Simulation summary

When NiVEuAs₂ (I4̄m2, #119) is calculated with HSE06 hybrid DFT (remark: doubtful: it includes the strain energy of another functional's geometry), the heat of formation is -0.89 eV per atom.
When AuSr₂P (R3̄m, #166) is calculated with DFT-LDA (remark: doubtful: it includes the strain energy of another functional's geometry), the heat of formation is -0.84 eV per atom.
When BiAlBa₂O₆ (Fm3̄m, #225) is calculated with MACE-MPA-0+D3(BJ) (machine-learned potential), the heat of formation is -2.45 eV per atom.
We ran HSE06 hybrid DFT on PbMn₃ (Fm3̄m, #225) (remark: not the ground state) and found that its heat of formation is 0.30 eV per atom.
We ran SevenNet-0 (machine-learned potential) on Sr2TaNO3 (Cmcm) and found that its heat of formation is -2.57 eV per atom.
We ran DFT (PBEsol) on Ir₂RhNb (P4/mmm, #123) and found that its heat of formation is -0.60 eV per atom.
We ran MACE-MPA-0 (machine-learned potential) on ScK₂O₆Cl (Fm3̄m, #225) and found that its heat of formation is -1.03 eV per atom.
We ran HSE06+D3(BJ) on SnHf₂S₂Se₄ (P3m1, #156) and found that its heat of formation is -1.25 eV per atom.
When Ba3Rh6ZnCd2 (C2/m) is calculated with DFT (PBEsol) (remark: doubtful: it relaxed to a cell whose proportions differ from the given one's by over 8%), the heat of formation is -0.16 eV per atom.
When InSc₂Al (P4/mmm, #123) is calculated with LAK (remark: doubtful: it includes the strain energy of another functional's geometry), the heat of formation is -0.43 eV per atom.
We ran vdW-DF-cx on PbSrBa₂Te₄ (P2/m, #10) and found that its heat of formation is -1.53 eV per atom.
We ran DFT (PBEsol) on MgZrSc₂ (Pmmm, #47) and found that its heat of formation is 0.03 eV per atom.